Calculated properties

Fe₂SbTe (P-6m2); DFT (PBEsol); frequency of the lowest Γ-point optical mode (negative values denote imaginary frequencies) 148.9 cm⁻¹
SnS₂ (Pa-3); DFT (PBEsol); cell volume per atom 21 Å³ per atom
ReMo₂TaS₈ (Pmm2); HSE06 hybrid DFT; calculated smallest direct gap 2.015 eV
KCsGe₂Br₆ (Pm), -3% uniaxial deformation along [100]; r2SCAN meta-GGA; energy relative to the unstrained structure 1.932 meV/atom; tension-positive uniaxial stress -0.559 GPa